Computed values

Formula & Symmetry & System & Theory & Remark & Result \\
\hline
Zr2S4Br3Cl & P1 & - & MS0 & - & calculated Eg 1.8 eV \\
Ir4Sn3Pb5 & No. 215 & - & PET-MAD-S 1.6 (machine-learned potential) & - & transverse acoustic velocity vT in polycrystalline form 1.517 km s⁻¹; elastic Debye temperature θD 177.6 K \\
BaMg3La2 & No. 123 & - & AM05 & - & lowest zone-centre optic mode frequency (negative when imaginary) 61.80 cm-1 \\
Ag2PbSeTe2 & No. 36 & - & DFT (r2SCAN) & - & volume per atom 33 Å³ per atom \\
SrScSn & P4/nmm & - & GAM & doubtful: it relaxed to a cell whose proportions differ from the given one's by over 8% & ΔHf -0.2 eV per atom \\
In4N2AsSb & No. 25 & - & BEEF-vdW & - & N(E) within ~0.2 eV of EF 0.242 states/eV per atom \\
NbNiCuAl & No. 186 & - & rVV10 & - & volume per atom 14 Å³ per atom \\
GaBNSb & No. 156 & biaxial ε∥ = +3.6%, (0001) plane & PET-OMat-S (machine-learned potential) & - & volume per atom 17 Å³ per atom \\